Calculated properties

[harmonic transition-state theory on rev-vdW-DF2] decomposition of surface-bound NH2N to surface-bound NH2 and nitrogen adatom on Mo(110) (remark: this method missed its lab check on barriers): log10(k_f/s⁻¹) at 200 °C = 8.0, log10(k_f/s⁻¹) at 300 °C = 9.0, log10(k_f/s⁻¹) at 400 °C = 9.7, log₁₀(k_−1/s⁻¹), reverse step, per site with θ = 1 for each reacting adsorbate, T = 300 °C = -8.2
[harmonic transition-state theory on optB88-vdW//rev-vdW-DF2] H–O bond scission of OH* to H* + O* over Ru(10-11) (remark: the same calculation in rev-vdW-DF2 missed its lab check on barriers): log10(k_f/s⁻¹) at 200 °C = 6.4, log10(k_f/s⁻¹) at 300 °C = 7.6, log10(k_f/s⁻¹) at 400 °C = 8.4, log₁₀(k_−1/s⁻¹), reverse step, per site with θ = 1 for each reacting adsorbate, T = 300 °C = 2.1
[harmonic transition-state theory on optB88-vdW//rev-vdW-DF2] reaction AlH(Me-amd)* → Al(Me-amd)* + H* on Rh(111), Me-amd: N,N'-dimethylacetamidinate (remark: the same calculation in rev-vdW-DF2 missed its lab check on barriers): log10(k_f/s⁻¹) at 200 °C = 12.9, log10(k_f/s⁻¹) at 300 °C = 13.0, log10(k_f/s⁻¹) at 400 °C = 13.1, log₁₀(k_−1/s⁻¹), reverse step, per site with θ = 1 for each reacting adsorbate, T = 300 °C = 13.1